DFT results

[HSEsol] Ru4FeGa5 (P4/mmm), (110) surface, 4.2 Å film: density of states N(E) averaged over approximately EF ± 0.2 eV = 0.431 states/eV per atom, maximum spin magnetic moment on a single atom = 3.137 μB
[r2SCAN] Zr2MnRh (P4/mmm), (110) surface, 9.0 Å film (remark: doubtful): density of states N(E) averaged over approximately EF ± 0.2 eV = 0.733 states/eV per atom